DFT results

Within r2SCAN+rVV10 shifted to the HSE06 gap, HgCs2Sb4S8 (P-1) is found to have a refractive index at 589 nm (at 35° from c) of 2.59, a refractive index at 589 nm (at 28° from a) of 2.72 and a refractive index at 589 nm (at 39° from b) of 2.81.

Within r2SCAN, the Zr-Cu-Ga-Al compound ZrCuGaAl (Pmmm) is found to have a permittivity at 633 nm (ε1) of 5.6 and a permittivity at 633 nm (ε2) of 15.

the Ba-Al compound Ba9Al4 (I4/m) was studied in r2SCAN, where its plasma frequency equals 1.49 eV, its rms Fermi velocity equals 1.75 ×10⁵ m/s, its resistivity times mean free path equals 42.2 ×10⁻¹⁶ Ω m², its lowest plasma frequency equals 1.43 eV, its highest plasma frequency equals 1.61 eV and its resistivity times mean free path along best axis equals 35.8 ×10⁻¹⁶ Ω m².

When SrRuO3 (orthorhombic, Pnma) is measured, the saturation magnetisation is 0.25 T (0 K). Within r2SCAN, SrRuO3 (SRO) (R-3c) is found to have a magnetisation of 0.38 T and a spin polarisation at Fermi level of -100 %.

Within r2SCAN, Rb3KTl2F6 (rubidium potassium thallium fluoride) (C2/m) is found to have a volume of 21.5 Å³ per atom.

Within r2SCAN shifted to the HSE06 gap, CsKMoO4 (cesium potassium molybdenum oxide) (P2_1/m) is found to have a refractive index at long wavelengths of 1.69, an electronic permittivity of 2.85, a refractive index at 589 nm of 1.72, a birefringence at long wavelengths of 0.026, a birefringence at 589 nm of 0.028 and a Abbe number of 37.

Sr2CeS4 (strontium cerium sulfide) (Pbam) was studied in r2SCAN + spin-orbit coupling, where its valence spin splitting equals 0.00 meV, its valence spin splitting coefficient α equals 0.00 eV Å, its conduction spin splitting equals 0.00 meV and its conduction spin splitting coefficient α equals 0.00 eV Å.

Hf3Rh2Sn3 (P-62m) was studied in r2SCAN, where its absorption of a small sphere in water (400 to 700 nm) equals 12 μm²/μm³ and its absorption of a small sphere in water (700 to 1350 nm) equals 4.0 μm²/μm³.